optB88-vdW//rev-vdW-DF2 gives the loss of one H atom from adsorbed CHC(O)CC(O)O to the Ir(100) surface, leaving CC(O)CC(O)O* and H* (remark: the same calculation in rev-vdW-DF2 missed its lab check) an activation barrier relative to the adsorbed reactant of 1.04 eV.